Simulation summary

We ran DFT-r2SCAN on the Mn-Ir compound MnIr (Pm3̄m) and found that its cohesive energy is 5.56 eV/atom.
When the Ta-Be-Sn compound Ta₃Be₅Sn (R3m) is calculated with DFT-r2SCAN, the volume is 13 Å³/atom.
We ran a test of r2SCAN+U+rVV10's magnetic order (no splitting calculated) on CsMnI₃ (cesium manganese iodide) (P6₃/mmc) and found that its mean altermagnetic splitting in HSE06 is 0.000 eV.
We ran PBEsol+U+V (U and V by linear response) on Cr(OH)₂ (C2/m) (element: Cr) and found that its largest moment of an atom by PBEsol+U+V is 3.12 μB.